| Compound | Symmetry | System | Method | Result |
|---|---|---|---|---|
| BaSr | P-6m2 | - | r²SCAN | electronic density of states near the Fermi level (within about 0.2 eV) 1.422 states/eV per atom; mean magnitude of the group velocity on the Fermi surface 2.487 10⁵ m/s; isotropically averaged Drude plasma energy 1.906 eV; in-plane Drude plasma frequency 1.792 eV; c-axis Drude plasma frequency 2.116 eV; product of resistivity and electron mean free path, averaged over directions 37.35 10⁻¹⁶ Ω m² |
| Si2CGe | Pmm2 | -1.5% uniaxial strain along [010] | GFN1-xTB (tight binding) | electronic density of states near the Fermi level (within about 0.2 eV) 0.099 states/eV per atom; strain energy 1.439 meV/atom; uniaxial stress (tension positive) -1.973 GPa |